Simulation summary

When ordered Cs$_{0.5}$Rb$_{0.5}$Os$_2$O$_6$ (space group I$\bar{4}$m2, tetragonal) is calculated with PW91, the density of states N(E) averaged over approximately E$_F$ ± 0.4 eV is 0.547 states/eV per atom.
When FeMnPtNi (space group Pmmm) (+3% biaxial strain in the (001) plane, other dimensions held) is calculated with DFT (PBEsol), the density of states N(E) averaged over approximately E$_F$ ± 0.4 eV is 0.922 states/eV per atom, the highest spin moment of any atom is 3.292 Bohr magnetons and the mean in-plane stress (negative in compression) is 10.79 GPa.
We ran DFT (PBE) on ordered Hf$_{0.5}$Zr$_{0.5}$NbO$_4$ (space group Pm, monoclinic) (remark: doubtful) and found that its density of states N(E) averaged over approximately E$_F$ ± 0.4 eV is 0.420 states/eV per atom.
When MoCrAs$_4$ (space group P2, monoclinic) is calculated with DFT (PBEsol), the density of states N(E) averaged over approximately E$_F$ ± 0.4 eV is 0.699 states/eV per atom and the highest spin moment of any atom is 2.029 Bohr magnetons.